We ran harmonic transition-state theory on optB88-vdW//rev-vdW-DF2 on the reaction HI* → H* + I* on Ru(0001) precovered with 1.9 chd per nm² (1.59 nm² cell, chd: 1,3-cyclohexadiene) (remark: the same calculation in rev-vdW-DF2 missed its lab check on clean surfaces' barriers; any barrier to entering the layer is left out; the saddle is mainly another motion than the bond's breaking) and found that its log10(reaction probability per collision from the gas) at 300 °C, site blocking by the layer ignored is 0.0.